DFT results

Li4CdP2 (R-3m) was studied in PET-MAD-S 1.6 (machine-learned potential), where its Hill-averaged shear modulus GH equals 23.57 GPa, its Young's modulus (Voigt–Reuss–Hill average) equals 57.20 GPa, its C11 equals 75.20 GPa, its C12 equals 8.09 GPa, its C13 equals 6.99 GPa and its C33 equals 109.0 GPa.
Within SevenNet-0 (machine-learned potential), CsKPO3F (Pnma) is found to have a Hill-averaged shear modulus GH of 9.03 GPa, a Young's modulus (Voigt–Reuss–Hill average) of 23.70 GPa, a highest phonon frequency at q = 0 for the cell used in the calculation of 1110 cm^-1, a ΔE_mix vs. Pnma K2PO3F and Pnma Cs2PO3F of 10.65 meV atom⁻¹, a νH of 0.312 and a longitudinal wave velocity of the polycrystalline aggregate of 3.169 km s⁻¹.
ScAlB2N4 (Pm) was studied in DFT-PBEsol, where its Hill-averaged shear modulus GH equals 101.6 GPa, its Young's modulus (Voigt–Reuss–Hill average) equals 264.0 GPa and its highest phonon frequency at q = 0 for the cell used in the calculation equals 1019 cm^-1.
Within SevenNet-0+D3(BJ) (machine-learned potential), Sc3AlO6 (R3) is found to have a Hill-averaged shear modulus GH of 85.56 GPa, a Young's modulus (Voigt–Reuss–Hill average) of 223.0 GPa, a C11 of 326.0 GPa, a C12 of 158.0 GPa, a C13 of 123.9 GPa and a C33 of 255.3 GPa.
Within DFT-PBEsol, Pb4Te3S (Pm-3m) (remark: doubtful) is found to have a Hill-averaged shear modulus GH of 27.56 GPa, a Young's modulus (Voigt–Reuss–Hill average) of 69.42 GPa, a νH of 0.259, a longitudinal wave velocity of the polycrystalline aggregate of 3.226 km s⁻¹, a vt (polycrystal) of 1.839 km s⁻¹ and a Debye temperature from elastic constants of 192.3 K.
Within vdW-DF-C09, CaSn3Se2S2 (P4/mmm) is found to have a Hill-averaged shear modulus GH of 32.01 GPa and a Young's modulus (Voigt–Reuss–Hill average) of 81.26 GPa.
3C-germanium carbide was studied in GFN1-xTB (tight binding), where its Hill-averaged shear modulus GH equals 108.5 GPa, its Young's modulus (Voigt–Reuss–Hill average) equals 265.1 GPa, its C11 equals 265.8 GPa, its C12 equals 105.2 GPa, its C44 equals 132.7 GPa and its νH equals 0.222.
Within SevenNet-0 (machine-learned potential), Mg2GeSiN4 (P21) is found to have a Hill-averaged shear modulus GH of 83.17 GPa, a Young's modulus (Voigt–Reuss–Hill average) of 212.3 GPa, a νH of 0.276, a longitudinal wave velocity of the polycrystalline aggregate of 8.494 km s⁻¹, a vt (polycrystal) of 4.724 km s⁻¹ and a Debye temperature from elastic constants of 695.2 K.
InGaSb2 (Pmn21) was studied in MACE-MPA-0 (machine-learned potential), where its Hill-averaged shear modulus GH equals 21.32 GPa, its Young's modulus (Voigt–Reuss–Hill average) equals 55.13 GPa, its νH equals 0.293, its empirically estimated Vickers hardness equals 3.219 GPa, its longitudinal wave velocity of the polycrystalline aggregate equals 3.665 km s⁻¹ and its vt (polycrystal) equals 1.984 km s⁻¹.
Within PET-OMat-S (machine-learned potential), Co4NiPt2Cu5 (Pmm2) is found to have a Hill-averaged shear modulus GH of 61.09 GPa, a Young's modulus (Voigt–Reuss–Hill average) of 163.9 GPa, a highest phonon frequency at q = 0 for the cell used in the calculation of 252.8 cm^-1, a ΔE_mix vs. Pmm2 Co4Ni3Cu5 and Pmm2 Co4Pt3Cu5 of -12.82 meV atom⁻¹, a νH of 0.342 and a longitudinal wave velocity of the polycrystalline aggregate of 4.728 km s⁻¹.
Within MACE-MPA-0 (machine-learned potential), K2Li8TaNbO10 (P1) is found to have a Hill-averaged shear modulus GH of 39.24 GPa, a Young's modulus (Voigt–Reuss–Hill average) of 97.71 GPa, a highest phonon frequency at q = 0 for the cell used in the calculation of 773.0 cm^-1, a ΔE_mix vs. P-1 KLi4NbO5 and P-1 KLi4TaO5 of -0.365 meV atom⁻¹, a νH of 0.245 and a longitudinal wave velocity of the polycrystalline aggregate of 5.585 km s⁻¹.
Within SevenNet-0 (machine-learned potential), PtPdGeSi (P21/m) is found to have a Hill-averaged shear modulus GH of 20.68 GPa and a Young's modulus (Voigt–Reuss–Hill average) of 58.83 GPa.